Computed values

Task: estimate the PBEsol on rescaled r2SCAN geometries result for the bound Cl–vacancy pair, with the vacancy on the N site, in Ti2CN in No. 141 (remark: not checked against measurements; the lowest interstitial has a host atom off its site, which may take a high barrier to reach; in the undisturbed crystal it would dissolve less, bind to vacancies much more strongly and perhaps move faster; the small cell strains the interstitial, raising its energy).
Answer: log10 of the vacancy concentration per host atom required to trap 50% of the Cl at 100 °C -73.6, log10 of the vacancy concentration per host atom required to trap 50% of the Cl at 400 °C -40.6 and log10 of the vacancy concentration per host atom required to trap 50% of the Cl at 800 °C -25.4

Task: estimate the r²SCAN result for Cl trapped at a vacancy of C in Ti2AlC in P63/mmc (remark: not checked against measurements).
Answer: log10 of the vacancy concentration per host atom required to trap 50% of the Cl at 100 °C -32.9, log10 of the vacancy concentration per host atom required to trap 50% of the Cl at 400 °C -18.3 and log10 of the vacancy concentration per host atom required to trap 50% of the Cl at 800 °C -11.5